Relaxed structures from a DFT study of interstitial Li at the P core of the 90° Shockley partial in GaP (F-43m)

They can include metastable forms and reference structures, such as a clean host or a free molecule. Learned potentials proposed many of the starting structures, and made any amorphous part.

The defect in the dipole's cell (Ga288LiP288, charge +3), relaxed in r2SCAN:
577
Lattice="18.8726 -18.9398 0.0166 21.1277 18.9398 -0.0294 0 0 15.4207" pbc="T T T"
P 10.562 -9.861 0.018
P 17.278 -9.855 0.007
Ga 19.508 -9.071 0.006
P 19.541 -6.707 0.009
P 26.159 -6.718 0.006
Ga 28.377 -5.972 0.027
Ga 8.265 -5.9 0.012
Ga 15.099 -5.901 0.003
Ga 21.768 -5.922 0.007
P 21.884 -3.556 0.006
P 28.443 -3.601 0.03
P 8.181 -3.534 0.007
P 15.215 -3.537 0.001
Ga 3.66 -2.766 0.002
Ga 17.488 -2.756 0.007
Ga 24.112 -2.776 0.004
P 3.332 -0.404 0.024
P 17.801 -0.404 0.014
Ga 7.587 0.42 0.042
Ga 20.041 0.405 -0.007
P 34.089 2.711 0.002
P 20.327 2.758 0.002
P 13.82 2.889 0.004
Ga 16.014 3.615 0.007
Ga 22.565 3.565 -0.001
P 22.678 5.922 0
P 29.432 5.88 0.036
P 16.076 5.954 0.011
Ga 18.283 6.726 0.002
Ga 24.914 6.704 0.005
Ga 31.688 6.69 0
P 11.673 9.06 -0.006
P 18.299 9.076 0.004
P 24.955 9.068 -0.003
Ga 13.883 9.818 0.03
Ga 20.507 9.868 -0.006
Ga 27.189 9.857 0.008
P 20.468 12.229 -0.012
P 27.165 12.226 -0.011
Ga 16.054 12.945 -0.006
Ga 22.681 13.016 -0.017
Ga 18.131 16.148 -0.025
Ga 29.444 3.511 0.134
P 13.856 12.164 0.071
Ga 30.665 -2.896 0.224
Ga 13.39 0.594 0.239
P 31.268 -0.6 0.75
Ga 11.159 0.621 1.285
P 33.335 -0.599 1.639
P 11.764 -3.427 1.804
P 10.566 2.854 1.826
P 16.333 -16.17 1.928
Ga 18.55 -15.367 1.93
P 18.433 -13.011 1.931
P 25.049 -12.982 1.917
Ga 13.922 -12.249 1.937
Ga 20.648 -12.221 1.929
P 13.912 -9.864 1.932
P 20.614 -9.863 1.931
P 27.221 -9.853 1.921
Ga 16.157 -9.068 1.937
Ga 22.827 -9.072 1.932
Ga 29.443 -9.137 1.934
Ga 9.442 -9.039 1.95
P 29.435 -6.804 1.942
P 16.193 -6.695 1.942
P 22.855 -6.715 1.932
P 9.451 -6.643 1.934
Ga 18.441 -5.916 1.938
Ga 25.07 -5.945 1.932
Ga 11.708 -5.824 1.88
P 25.16 -3.582 1.93
P 4.82 -3.543 1.939
P 18.562 -3.549 1.944
Ga 33.756 -2.923 1.932
Ga 20.809 -2.754 1.933
Ga 27.374 -2.841 1.948
Ga 14.117 -2.705 1.914
P 27.706 -0.478 1.89
P 21.121 -0.398 1.915
Ga 23.38 0.403 1.878
Ga 37.77 0.413 1.881
P 4.079 2.765 1.915
P 17.037 2.762 1.936
P 23.685 2.755 1.915
Ga 32.855 3.441 1.932
Ga 6.243 3.615 1.882
Ga 19.254 3.559 1.934
Ga 12.73 3.695 1.901
P 32.799 5.839 1.918
P 19.358 5.918 1.931
P 26.053 5.898 1.924
P 12.771 6.013 1.93
Ga 14.989 6.728 1.938
Ga 21.577 6.717 1.929
Ga 8.37 6.754 1.881
P 21.612 9.078 1.924
P 28.334 9.064 1.936
Ga 17.194 9.849 1.933
Ga 23.836 9.868 1.924
P 17.154 12.201 1.931
P 23.81 12.233 1.915
Ga 19.351 13.003 1.917
Ga 26.037 13.029 1.918
P 19.241 15.362 1.902
Ga 21.433 16.167 1.896
P 21.13 18.531 1.886
Ga 31.631 -6.056 2.041
Ga 7.051 -2.725 1.967
P 14.593 -0.383 2.001
Ga 4.422 0.413 1.957
Ga 16.807 0.403 1.971
Ga 25.951 3.534 1.961
Ga 28.309 6.678 1.973
P 14.99 9.067 1.953
P 6.714 -0.361 2.055
P 30.503 2.652 2.081
P 31.59 -3.716 2.173
Ga 29.861 0.363 2.379
P 11.214 -0.342 3.528
P 36.61 -0.414 3.749
Ga 34.313 0.388 3.711
P 12.814 -6.635 3.836
Ga 10.714 -2.666 3.776
P 3.308 -0.414 3.845
P 24.381 -0.414 3.829
Ga 1.076 0.407 3.83
Ga 26.588 0.376 3.762
P 34.062 2.737 3.834
P 13.737 2.779 3.821
P 7.316 2.9 3.834
Ga 36.312 3.556 3.819
Ga 9.51 3.683 3.763
P 22.692 5.923 3.85
P 9.474 6.01 3.801
P 24.974 9.084 3.846
P 20.459 12.215 3.845
P 27.214 12.278 3.841
Ga 22.671 13.006 3.84
P 22.556 15.367 3.827
Ga 18.13 16.169 3.821
P 19.656 -16.174 3.857
Ga 21.855 -15.368 3.858
P 15.074 -13.022 3.858
P 21.748 -13.017 3.858
Ga 17.308 -12.226 3.857
Ga 23.948 -12.224 3.854
P 10.562 -9.87 3.87
P 17.28 -9.862 3.859
P 23.911 -9.876 3.858
Ga 19.51 -9.076 3.859
Ga 26.116 -9.109 3.852
Ga 12.796 -9.03 3.853
P 26.117 -6.771 3.86
P 19.545 -6.713 3.861
Ga 28.337 -6.094 3.868
Ga 15.081 -5.877 3.869
Ga 21.77 -5.922 3.859
Ga 8.332 -5.807 3.866
P 28.331 -3.773 3.859
P 21.885 -3.559 3.857
P 34.846 -3.619 3.875
P 15.173 -3.505 3.88
P 8.345 -3.39 3.862
Ga 3.636 -2.776 3.856
Ga 24.109 -2.773 3.854
Ga 17.466 -2.742 3.871
P 17.808 -0.392 3.923
Ga 13.482 0.415 3.904
Ga 20.066 0.404 3.874
P 27.077 2.705 3.878
P 20.342 2.759 3.856
Ga 15.957 3.553 3.857
Ga 22.581 3.56 3.851
P 16.046 5.911 3.864
P 29.429 5.857 3.918
Ga 18.26 6.698 3.857
Ga 24.93 6.712 3.853
Ga 31.683 6.676 3.854
Ga 11.682 6.758 3.855
P 11.669 9.088 3.862
P 18.287 9.054 3.857
Ga 13.891 9.809 3.888
Ga 20.496 9.855 3.852
Ga 27.213 9.891 3.856
P 13.873 12.144 3.927
Ga 16.054 12.963 3.864
Ga 7.637 0.599 4.014
Ga 29.403 3.472 3.992
Ga 30.447 -2.925 4.102
P 29.876 -0.615 4.646
Ga 10.072 0.619 5.305
P 27.802 -0.611 5.518
P 33.428 -0.465 5.683
Ga 37.735 0.403 5.691
P 10.528 2.874 5.7
Ga 8.375 6.748 5.742
P 21.126 18.537 5.72
P 16.312 -16.176 5.778
Ga 18.536 -15.376 5.783
P 18.425 -13.017 5.788
P 25.049 -12.979 5.791
Ga 13.954 -12.211 5.786
Ga 20.642 -12.228 5.787
P 20.608 -9.869 5.789
P 27.224 -9.853 5.779
P 13.928 -9.839 5.778
Ga 16.171 -9.059 5.786
Ga 22.821 -9.08 5.784
Ga 29.439 -9.114 5.807
Ga 9.441 -9.042 5.797
P 29.433 -6.779 5.815
P 16.206 -6.693 5.784
P 22.845 -6.725 5.788
P 9.449 -6.647 5.794
Ga 25.059 -5.965 5.787
Ga 18.45 -5.915 5.788
Ga 11.704 -5.829 5.779
P 4.806 -3.561 5.776
P 18.573 -3.553 5.787
P 25.131 -3.611 5.787
P 11.751 -3.43 5.774
Ga 27.34 -2.92 5.767
Ga 20.819 -2.756 5.786
Ga 33.738 -2.832 5.786
Ga 7.032 -2.741 5.772
Ga 14.075 -2.681 5.825
P 6.545 -0.4 5.829
P 21.137 -0.402 5.795
Ga 4.324 0.415 5.776
Ga 16.664 0.409 5.838
Ga 23.369 0.414 5.773
P 4.078 2.773 5.768
P 17.019 2.759 5.789
P 23.675 2.764 5.782
Ga 19.249 3.55 5.78
Ga 32.93 3.545 5.798
Ga 6.249 3.62 5.789
Ga 12.754 3.603 5.763
Ga 25.937 3.55 5.774
P 12.757 5.948 5.772
P 19.355 5.912 5.783
P 26.043 5.913 5.784
P 32.849 5.91 5.776
Ga 14.972 6.704 5.794
Ga 21.577 6.708 5.777
Ga 28.294 6.697 5.817
P 14.983 9.049 5.811
P 21.611 9.07 5.777
P 28.329 9.076 5.79
Ga 17.19 9.832 5.784
Ga 23.836 9.857 5.774
P 17.158 12.183 5.781
P 23.805 12.222 5.765
Ga 19.35 13.006 5.77
Ga 26.031 13.016 5.763
P 19.238 15.37 5.753
Ga 21.432 16.173 5.751
Ga 31.639 -6.044 5.866
P 31.609 -3.701 5.947
P 14.355 -0.324 5.944
P 30.693 2.703 5.922
Ga 31.292 0.408 6.223
P 9.769 -0.395 7.422
Ga 10.41 -2.703 7.623
P 24.538 -0.411 7.635
Ga 26.842 0.384 7.577
Ga 34.544 0.372 7.564
Ga 9.49 3.665 7.646
P 19.653 -16.175 7.71
Ga 21.853 -15.372 7.713
P 15.079 -13.01 7.716
P 21.755 -13.014 7.713
Ga 17.311 -12.218 7.717
Ga 23.949 -12.192 7.71
P 10.562 -9.861 7.726
P 17.279 -9.853 7.717
P 23.926 -9.843 7.713
Ga 19.509 -9.069 7.716
Ga 26.139 -9.07 7.706
Ga 12.804 -9.05 7.709
P 12.838 -6.669 7.69
P 19.544 -6.705 7.719
P 26.16 -6.717 7.716
Ga 28.376 -5.965 7.734
Ga 8.265 -5.899 7.721
Ga 15.099 -5.9 7.713
Ga 21.772 -5.918 7.716
P 21.892 -3.551 7.715
P 28.44 -3.597 7.73
P 34.839 -3.646 7.699
P 8.181 -3.534 7.717
P 15.216 -3.536 7.712
Ga 3.66 -2.766 7.712
Ga 17.488 -2.755 7.717
Ga 24.121 -2.759 7.706
P 3.332 -0.403 7.735
P 17.801 -0.404 7.724
P 36.749 -0.422 7.65
Ga 1.067 0.403 7.699
Ga 20.042 0.404 7.703
P 27.116 2.729 7.67
P 34.091 2.714 7.704
P 7.342 2.786 7.692
P 20.329 2.758 7.712
P 13.819 2.889 7.714
Ga 16.014 3.616 7.717
Ga 22.568 3.563 7.704
Ga 36.318 3.568 7.69
P 22.68 5.921 7.71
P 29.435 5.865 7.738
P 9.466 5.992 7.667
P 16.076 5.955 7.721
Ga 11.681 6.728 7.697
Ga 18.282 6.726 7.712
Ga 24.918 6.703 7.709
Ga 31.683 6.688 7.703
P 11.673 9.061 7.705
P 18.299 9.077 7.714
P 24.955 9.067 7.707
Ga 13.883 9.817 7.74
Ga 20.507 9.868 7.704
Ga 27.189 9.859 7.713
P 20.468 12.229 7.698
P 27.164 12.228 7.698
Ga 16.054 12.946 7.703
Ga 22.681 13.016 7.693
P 22.572 15.379 7.68
Ga 18.13 16.149 7.684
Ga 7.587 0.42 7.752
Ga 29.42 3.479 7.785
P 13.856 12.162 7.779
Ga 30.661 -2.896 7.931
Ga 13.389 0.594 7.949
P 31.27 -0.601 8.452
Ga 11.159 0.622 8.996
P 33.336 -0.6 9.345
P 11.764 -3.426 9.514
P 10.566 2.854 9.536
P 16.334 -16.17 9.636
Ga 18.551 -15.367 9.64
P 18.434 -13.011 9.641
P 25.049 -12.982 9.627
Ga 13.924 -12.248 9.644
Ga 20.649 -12.22 9.64
P 13.913 -9.863 9.641
P 20.615 -9.862 9.641
P 27.221 -9.852 9.631
Ga 16.159 -9.067 9.646
Ga 22.828 -9.071 9.641
Ga 29.442 -9.135 9.644
P 29.434 -6.802 9.65
P 22.857 -6.713 9.642
P 9.452 -6.642 9.644
Ga 18.442 -5.914 9.647
Ga 25.071 -5.941 9.64
Ga 11.709 -5.823 9.59
P 25.163 -3.577 9.635
P 4.82 -3.543 9.649
Ga 33.759 -2.923 9.64
Ga 20.813 -2.752 9.639
Ga 27.376 -2.831 9.647
Ga 14.117 -2.705 9.624
P 27.709 -0.467 9.568
P 21.129 -0.397 9.621
Ga 23.394 0.402 9.564
Ga 37.77 0.413 9.589
P 4.079 2.765 9.626
P 17.037 2.762 9.646
P 23.689 2.755 9.623
Ga 32.86 3.443 9.628
Ga 25.956 3.532 9.591
Ga 6.243 3.616 9.592
Ga 19.254 3.559 9.643
Ga 12.73 3.695 9.612
P 32.802 5.841 9.622
P 19.359 5.918 9.641
P 26.054 5.898 9.634
P 12.771 6.013 9.64
Ga 14.989 6.728 9.648
Ga 21.577 6.717 9.636
Ga 8.37 6.754 9.591
P 21.612 9.078 9.634
P 28.334 9.069 9.642
Ga 17.194 9.849 9.643
Ga 23.837 9.868 9.632
P 17.154 12.201 9.641
P 23.81 12.233 9.625
Ga 19.351 13.003 9.627
Ga 26.037 13.029 9.628
P 19.241 15.362 9.611
Ga 21.433 16.167 9.606
P 21.13 18.531 9.596
Ga 9.443 -9.037 9.656
P 16.194 -6.694 9.652
Ga 31.632 -6.061 9.749
P 18.564 -3.548 9.653
Ga 7.051 -2.725 9.677
P 14.593 -0.382 9.711
Ga 4.422 0.413 9.667
Ga 16.807 0.404 9.68
Ga 28.307 6.685 9.656
P 14.99 9.067 9.663
P 6.714 -0.36 9.766
P 30.509 2.648 9.755
P 31.595 -3.721 9.875
Ga 29.863 0.36 10.073
P 11.214 -0.342 11.239
Ga 26.58 0.361 11.43
Ga 34.315 0.384 11.412
P 12.815 -6.632 11.546
Ga 10.714 -2.666 11.486
P 24.374 -0.413 11.533
P 36.611 -0.414 11.458
Ga 1.076 0.407 11.54
P 34.064 2.734 11.533
P 13.737 2.779 11.531
P 7.316 2.9 11.545
Ga 36.317 3.557 11.528
Ga 9.51 3.683 11.474
P 9.474 6.01 11.512
Ga 22.671 13.006 11.55
P 22.556 15.366 11.537
Ga 18.132 16.168 11.53
P 19.657 -16.174 11.567
Ga 21.855 -15.368 11.569
P 15.074 -13.021 11.567
P 21.749 -13.016 11.568
Ga 17.309 -12.226 11.567
Ga 23.949 -12.224 11.565
P 10.565 -9.862 11.579
P 17.28 -9.862 11.569
P 23.911 -9.875 11.568
Ga 19.51 -9.076 11.569
Ga 26.117 -9.108 11.562
Ga 12.8 -9.026 11.562
P 26.117 -6.769 11.569
P 19.545 -6.713 11.57
Ga 28.338 -6.094 11.577
Ga 15.083 -5.876 11.579
Ga 21.77 -5.922 11.568
Ga 8.332 -5.807 11.576
P 28.331 -3.768 11.564
P 21.885 -3.559 11.565
P 34.847 -3.62 11.583
P 15.175 -3.504 11.59
P 8.345 -3.39 11.573
Ga 3.636 -2.776 11.566
Ga 24.109 -2.775 11.556
Ga 17.467 -2.741 11.579
P 3.308 -0.414 11.555
P 17.81 -0.392 11.631
Ga 13.482 0.415 11.614
Ga 20.069 0.404 11.578
P 27.071 2.726 11.568
P 20.343 2.759 11.565
Ga 29.443 3.545 11.624
Ga 15.957 3.554 11.568
Ga 22.58 3.562 11.552
P 16.046 5.911 11.575
P 22.691 5.924 11.559
P 29.433 5.9 11.619
Ga 18.26 6.698 11.567
Ga 24.928 6.713 11.557
Ga 31.698 6.688 11.556
Ga 11.681 6.758 11.565
P 11.669 9.088 11.571
P 18.287 9.054 11.567
P 24.974 9.084 11.556
Ga 13.892 9.808 11.598
Ga 20.496 9.855 11.562
Ga 27.213 9.89 11.564
P 13.873 12.143 11.637
P 20.459 12.215 11.555
P 27.215 12.278 11.551
Ga 16.055 12.961 11.574
Ga 7.637 0.599 11.725
Ga 30.456 -2.946 11.804
P 29.883 -0.625 12.35
Ga 10.072 0.619 13.015
P 27.793 -0.642 13.211
P 33.44 -0.467 13.391
Ga 37.736 0.402 13.402
P 10.528 2.874 13.41
P 21.126 18.537 13.43
P 16.311 -16.177 13.489
Ga 18.536 -15.376 13.493
P 18.424 -13.018 13.498
P 25.049 -12.978 13.501
Ga 13.957 -12.212 13.497
Ga 20.642 -12.228 13.498
P 20.607 -9.869 13.499
P 27.224 -9.853 13.489
P 13.928 -9.839 13.488
Ga 16.171 -9.06 13.496
Ga 22.82 -9.082 13.495
Ga 29.439 -9.114 13.516
Ga 9.442 -9.041 13.508
P 29.434 -6.778 13.525
P 16.205 -6.694 13.494
P 22.842 -6.726 13.498
P 9.449 -6.646 13.504
Ga 25.057 -5.972 13.498
Ga 18.45 -5.915 13.498
Ga 11.704 -5.828 13.49
P 4.807 -3.561 13.487
P 18.572 -3.553 13.497
P 25.12 -3.615 13.498
P 11.751 -3.43 13.485
Ga 27.336 -2.967 13.489
Ga 20.818 -2.758 13.495
Ga 33.741 -2.837 13.497
Ga 7.032 -2.742 13.482
Ga 14.076 -2.681 13.535
P 6.545 -0.401 13.539
P 21.132 -0.403 13.503
Ga 4.323 0.415 13.486
Ga 16.666 0.409 13.547
Ga 23.359 0.416 13.475
Li 28.387 1.748 13.477
P 4.078 2.773 13.478
P 17.02 2.759 13.498
P 23.665 2.765 13.491
Ga 19.249 3.55 13.489
Ga 6.25 3.62 13.499
Ga 12.754 3.603 13.473
Ga 25.912 3.567 13.483
Ga 32.972 3.551 13.504
P 12.757 5.948 13.482
P 19.355 5.912 13.493
P 26.041 5.921 13.495
P 32.846 5.911 13.486
Ga 8.375 6.748 13.453
Ga 14.972 6.704 13.505
Ga 21.576 6.708 13.487
Ga 28.291 6.703 13.531
P 14.983 9.049 13.522
P 21.611 9.07 13.487
P 28.329 9.079 13.501
Ga 17.191 9.832 13.495
Ga 23.836 9.857 13.484
P 17.158 12.183 13.492
P 23.805 12.222 13.476
Ga 19.35 13.005 13.48
Ga 26.031 13.014 13.474
P 19.238 15.369 13.463
Ga 21.432 16.173 13.462
Ga 31.641 -6.046 13.577
P 30.697 2.718 13.641
P 31.611 -3.702 13.66
P 14.356 -0.324 13.654
Ga 31.311 0.391 13.94
P 9.769 -0.396 15.132
Ga 10.41 -2.703 15.333
Ga 34.547 0.368 15.28
P 19.653 -16.176 15.421
Ga 21.853 -15.372 15.423
P 15.077 -13.012 15.428
P 21.755 -13.014 15.424
Ga 17.31 -12.219 15.428
Ga 23.949 -12.192 15.421
P 23.925 -9.844 15.423
Ga 12.805 -9.05 15.42
Ga 26.138 -9.072 15.417
P 12.838 -6.669 15.401
P 34.839 -3.646 15.412
P 24.495 -0.42 15.352
P 36.751 -0.423 15.362
Ga 1.067 0.403 15.41
Ga 26.763 0.356 15.372
P 27.096 2.728 15.401
P 7.342 2.786 15.402
Ga 36.319 3.567 15.402
Ga 9.49 3.665 15.356
P 9.466 5.992 15.377
Ga 11.681 6.728 15.407
P 22.572 15.379 15.391
